DFT results

Task: estimate the PET-OMAD-S+D3(BJ) (machine-learned potential) result for YSc4InN6 (space group Cm).
Answer: lowest optical phonon at the zone centre (negative if imaginary) 149.9 cm⁻¹